First-principles data

Ir₂Rh₇ (#162); HSE06 (remark: doubtful: it includes the strain energy of another functional's geometry); ΔEf: -0.01 eV per atom